## D022 Pt₃V (space group No. 139), Ir incorporated on the Pt sublattice (site 2 of 2), 1 in 24
r²SCAN results
near-Fermi-level density of states (DOS, window half-width ≈ 0.4 eV): 0.870 states/eV per atom
spin polarization near the Fermi level: 35.07 %
total magnetic moment per cell: 7.432 μB
maximum spin magnetic moment on a single atom: 1.328 μB

## CoPtGe4 (space group R-3m), Ni substituting for Pt, 1 in 4
GGA-PBEsol results
near-Fermi-level density of states (DOS, window half-width ≈ 0.4 eV): 0.344 states/eV per atom

## hexagonal Cu₃Pd (space group No. 194)
mBEEF results
near-Fermi-level density of states (DOS, window half-width ≈ 0.4 eV): 0.331 states/eV per atom

## rhombohedral Fe₉Nb₂Zr (space group No. 166)
r²SCAN results
near-Fermi-level density of states (DOS, window half-width ≈ 0.4 eV): 0.761 states/eV per atom
spin polarization near the Fermi level: -9.96 %
maximum spin magnetic moment on a single atom: 2.364 μB

## tetragonal RuSrO₃ (space group No. 140), Cd incorporated on the Ru sublattice, 1 in 8
BEEF-vdW results
near-Fermi-level density of states (DOS, window half-width ≈ 0.4 eV): 0.395 states/eV per atom
spin polarization near the Fermi level: -14.56 %
total magnetic moment per cell: 15.51 μB
maximum spin magnetic moment on a single atom: 1.661 μB

## tetragonal Nb₂Zr₂CN (space group No. 99), Hf incorporated on the Zr sublattice (next to 1 N), 12.5% Hf
r²SCAN results
near-Fermi-level density of states (DOS, window half-width ≈ 0.4 eV): 0.640 states/eV per atom

## trigonal FeZr₆Si₂ (space group No. 157), neutral Si vacancy, 27-atom cell
r²SCAN results
near-Fermi-level density of states (DOS, window half-width ≈ 0.4 eV): 1.035 states/eV per atom

## trigonal VTaN (space group No. 156), Mo incorporated on the Ta sublattice, 1 in 9
GGA-PBEsol results
near-Fermi-level density of states (DOS, window half-width ≈ 0.4 eV): 0.525 states/eV per atom

## cubic Rh₆Mg₂C (space group No. 225)
DFT-LDA results
near-Fermi-level density of states (DOS, window half-width ≈ 0.4 eV): 0.771 states/eV per atom

## rhombohedral Ni₅PdPt₂ (space group No. 160), Co incorporated on the Ni sublattice (site 4 of 5), 20% Co
GGA-PBEsol results
near-Fermi-level density of states (DOS, window half-width ≈ 0.4 eV): 1.346 states/eV per atom
spin polarization near the Fermi level: -59.76 %
total magnetic moment per cell: 5.275 μB
maximum spin magnetic moment on a single atom: 1.884 μB

## tetragonal Pd₂YLa (space group No. 123), neutral La vacancy, 32-atom cell
r²SCAN+rVV10 results
near-Fermi-level density of states (DOS, window half-width ≈ 0.4 eV): 0.634 states/eV per atom

## tetragonal BiSnAg₂Au₂ (space group No. 107), neutral Au-on-Bi antisite defect, 30-atom cell
GGA-PBEsol results
near-Fermi-level density of states (DOS, window half-width ≈ 0.4 eV): 0.348 states/eV per atom

## tetragonal Rh₃RuCa₂Si₄ (space group No. 115), neutral Ca vacancy, 30-atom cell
OFR2 results
near-Fermi-level density of states (DOS, window half-width ≈ 0.4 eV): 0.411 states/eV per atom

## Ni2AgIn (space group P-6m2), Mg substituting for In (9-fold site), 1 in 9
r²SCAN results
near-Fermi-level density of states (DOS, window half-width ≈ 0.4 eV): 0.911 states/eV per atom

## tetragonal RuCaBa₂O₆ (space group No. 87), neutral Ba vacancy, 30-atom cell
GGA-PBEsol results
remark: not the ground state
near-Fermi-level density of states (DOS, window half-width ≈ 0.4 eV): 0.531 states/eV per atom
spin polarization near the Fermi level: 28.86 %
total magnetic moment per cell: 2.882 μB
maximum spin magnetic moment on a single atom: 0.699 μB

## monoclinic Ti₆C₂NO₃ (space group No. 12), neutral C vacancy, 36-atom cell
GGA-PBEsol results
near-Fermi-level density of states (DOS, window half-width ≈ 0.4 eV): 0.471 states/eV per atom